Calculated properties

NiAgSn2 in P-3m1 / r2SCAN / ΔHf -0.06 eV per atom
NaMgBi in P6_3mc / r2SCAN+rVV10 / ΔHf -0.49 eV per atom
Ba3HgTe2F4 in I-4m2 / rev-vdW-DF2 / ΔHf -2.81 eV per atom
Tl2Cu2Sn3Se8 in C2/m / r2SCAN / ΔHf -0.38 eV per atom